Simulation summary

- t-HfO2: CHGNet 0.3.0+D3(BJ) (machine-learned potential) wavenumber of the lowest-lying optical phonon at the Brillouin zone centre (negative if imaginary) -150.6 cm-1
- alpha-Sn (Fd-3m), -1.5% biaxial strain in the (001) plane: GFN1-xTB (tight binding) wavenumber of the lowest-lying optical phonon at the Brillouin zone centre (negative if imaginary) 214.1 cm-1
- Al4PAs2Sb (R3m, #160): PBEsol wavenumber of the lowest-lying optical phonon at the Brillouin zone centre (negative if imaginary) 47.02 cm-1
- TiV2Ta2C5 (I4/mmm, #139): SevenNet-l3i5 (machine-learned potential) wavenumber of the lowest-lying optical phonon at the Brillouin zone centre (negative if imaginary) 95.48 cm-1
- wurtzite GaN, +3% biaxial (11-20) strain at constant perpendicular cell length: GFN1-xTB (tight binding) wavenumber of the lowest-lying optical phonon at the Brillouin zone centre (negative if imaginary) 98.45 cm-1
- PbGe7 (Pmm2, #25): GFN1-xTB (tight binding) wavenumber of the lowest-lying optical phonon at the Brillouin zone centre (negative if imaginary) 31.72 cm-1
- ordered WSe1.5S0.5, freestanding sheet, isotropic in-plane strain of -1%: Stillinger-Weber (force field) wavenumber of the lowest-lying optical phonon at the Brillouin zone centre (negative if imaginary) 120.3 cm-1
- TaNb2Ru3 (P4/mmm): SevenNet-0 (machine-learned potential) wavenumber of the lowest-lying optical phonon at the Brillouin zone centre (negative if imaginary) -39.93 cm-1
- InGaPAs (R3m): vdW-DF wavenumber of the lowest-lying optical phonon at the Brillouin zone centre (negative if imaginary) 57.49 cm-1
- ordered GaP0.5Sb0.5 (P-4m2, #115), +3% biaxial strain parallel to (001): r²SCAN wavenumber of the lowest-lying optical phonon at the Brillouin zone centre (negative if imaginary) 80.89 cm-1
- CsH2AsO4 (P21, #4): PBE wavenumber of the lowest-lying optical phonon at the Brillouin zone centre (negative if imaginary) 33.79 cm-1, average electronic part of the relative permittivity 2.475, directionally averaged long-wavelength refractive index 1.573; vs experiment: CsH2AsO4 (tetragonal, I-42d): refractive index = 1.572 (at 633 nm, in the basal plane)
- SnIn2Li (Fm-3m, #225): PBEsol wavenumber of the lowest-lying optical phonon at the Brillouin zone centre (negative if imaginary) 77.10 cm-1
- MoS2, freestanding sheet, isotropic in-plane strain of +1.6%: PBEsol wavenumber of the lowest-lying optical phonon at the Brillouin zone centre (negative if imaginary) 280.5 cm-1
- CoMn (P-6m2, #187): MEAM (force field) wavenumber of the lowest-lying optical phonon at the Brillouin zone centre (negative if imaginary) 141.2 cm-1
- SnHfCu4O8 (P2/m, #10): SevenNet-l3i5 (machine-learned potential) wavenumber of the lowest-lying optical phonon at the Brillouin zone centre (negative if imaginary) -45.99 cm-1
- CaF2-type NiSi2, -1% biaxial strain parallel to (111): SevenNet-l3i5 (machine-learned potential) wavenumber of the lowest-lying optical phonon at the Brillouin zone centre (negative if imaginary) 265.8 cm-1
- In2ZnSe4 (I-4, #82), +2.25% biaxial strain parallel to (001): PBEsol wavenumber of the lowest-lying optical phonon at the Brillouin zone centre (negative if imaginary) 65.72 cm-1
- PbSi2C3 (I-4m2): PET-OMat-S (machine-learned potential) wavenumber of the lowest-lying optical phonon at the Brillouin zone centre (negative if imaginary) 136.9 cm-1
- Ta2O5 (Cmmm, #65), +1% axial strain in the [010] direction: PBEsol wavenumber of the lowest-lying optical phonon at the Brillouin zone centre (negative if imaginary) 31.73 cm-1
- Hf3ZrSi2Ge2 (Pmm2, #25): PET-OMat-S (machine-learned potential) wavenumber of the lowest-lying optical phonon at the Brillouin zone centre (negative if imaginary) -51.43 cm-1
- ordered Sn1.5Ge1.5N4 (R-3m, #166): PBE wavenumber of the lowest-lying optical phonon at the Brillouin zone centre (negative if imaginary) 91.04 cm-1
- AlSb (F-43m), +3% biaxial strain in the (001) plane: PBE wavenumber of the lowest-lying optical phonon at the Brillouin zone centre (negative if imaginary) 290.3 cm-1
- ordered InAs0.5Sb0.5 (P3m1, #156): AM05 wavenumber of the lowest-lying optical phonon at the Brillouin zone centre (negative if imaginary) 35.59 cm-1
- SnO2 (P-3m1, #164): PBE+D3(BJ) wavenumber of the lowest-lying optical phonon at the Brillouin zone centre (negative if imaginary) 389.9 cm-1, average electronic part of the relative permittivity 4.055; vs experiment: SnO2 (rutile, P42/mnm): electronic permittivity = 3.92 (low temperature)